the aqueous cleavage of the Si-O bond of SiF3-OGe(OH)3 (a cluster model of SiGe's oxide) by water (helped by H3PO4), 3 further explicit waters, etchant at 1 mol/L, associative path by ωB97M-V/C-PCM//B3LYP-D4 (remark: this method missed its lab check; in ωB97M-V/SMD it lies below a neighboring minimum, so is no barrier from that side) -> Gibbs energy change from the isolated reactants to the fifth transition state (H transfer) at 25 °C 45.5 kJ mol⁻¹, free energy of the sixth transition state (Si-O bond breaking) relative to the isolated reactants at 25 °C 32.7 kJ mol⁻¹
Cu (111), bare, reaction [C5H4N]* + Hf(MeCp)2Me(OMe) → Me* + [C5H4N]Hf(MeCp)2(OMe)* (Hf(MeCp)2Me(OMe) = methoxo(methyl)bis(methylcyclopentadienyl)hafnium) at a full inhibitor layer of pyridine (bound by pyridine → C5H4N* + ½ H2; 4.7 per nm²), surface cell area 1.48 nm², p = 10 Pa by transition-state theory on optB88-vdW//r2SCAN+rVV10 (remark: not checked against measurements; from a constrained structure, not a true saddle; with estimated vibrations) -> Arrhenius activation energy at 250 °C, relative to the adsorbed state 5.59 eV, log10 of the first-order rate constant for reaction of the adsorbed species, in s⁻¹, at 250 °C -42.3, log10 γ (γ = reaction probability per collision) at 250 °C -53.6
(001)-oriented rock-salt MgO/CaO superlattice, period of 1 + 1 cation planes, relaxed to zero stress, P4/mmm symmetry, axes apc ≤ bpc by r2SCAN+rVV10 (remark: not checked against measurements) -> lattice constant a 4.541 angstrom, unit cell parameter b 4.541 angstrom, cell parameter along the c axis 4.534 angstrom, cell volume divided by the number of formula units 23.38 Å³
Ru monomer at a triangular-microfacet B step of Ru(0001) with every third edge atom replaced by Mn by r2SCAN+rVV10 (remark: the program warned about an electronic state; functionals disagree on its spin; the added element's arrangement is assumed) -> step-foot site energy referenced to the terrace -0.623 eV
amorphous SiO2 with one OH group to six Si (modelled as Si36O75H6), reaction Si-O + NH3 → Si-NH2 + H-O of one molecule with one Si-O bond, at the bond with the lowest transition state found by r2SCAN+rVV10 (remark: barely checked against measurements; the glass is a bond-switching model; probably about 0.2 eV too low, to judge by coupled cluster on molecules) -> activation energy Ea from the lowest-energy pre-reaction state at the bond 0.78 eV
gas-phase dissociation MoO(OEt) → Mo(OEt) + O by r2SCAN-D4//ωB97X-D3(BJ) (remark: not checked against measurements) -> BDE(0 K) 6.79 eV
rearranged OH-bearing amorphous Al2O3 surface at an adsorbed HCl coverage of 1.8 nm⁻², simulation cell with a 1.11 nm² cross-section parallel to the surface by r2SCAN+rVV10 (remark: a rebuilt layer, which a real surface needn't reach; one patch of a glass that a learned potential made) -> E_VBM − E_vac for the upper half of the slab -6.71 eV, local LUMO energy in the slab's upper half (vacuum level as zero) -2.24 eV
gas-phase NH3⁺ formation via e⁻ + Pt(CO)3(NH3) → Pt(CO)3 + NH3⁺ + 2e⁻ by ωB97M-V//ωB97X-D3(BJ) (remark: not checked against measurements) -> thermochemical onset at 0 K 10.32 eV